First-principles data

DD-r²SCAN gives the N_O-Mg_Si associate in alpha-quartz silicon dioxide (in its lowest form at each charge) (remark: not checked against measurements) a (+2/+1) charge transition level above the VBM of 3.45 eV.